quartz (silicon(IV) oxide) (P3221), Ga-Zr pair (GaSi–ZrSi), charge 0, spin 1/2, about C1 symmetry, nucleus: Zr with 4 O at 1.90 to 2.05 Å, part of the defect, 2.05 Å from the atom with the most spin / HSE06 (remark: HSE06, which gave the structure, may spread the hole too far; the isotropic part is numerically unsure by about 3 MHz; the isotropic part lacks core polarization) / principal ⁹¹Zr hyperfine value (smallest in size) 4.79 MHz / principal ⁹¹Zr hyperfine value (middle in size) 22.0 MHz / principal ⁹¹Zr hyperfine value (largest in size) 22.2 MHz